SnGeSi4 in C222_1, orthorhombic was studied in AM05, where its mean electron effective mass equals 0.27 m_e.

Within RPBE, paraelectric lithium tantalate (remark: doubtful) is found to have a mean electron effective mass of 0.64 m_e.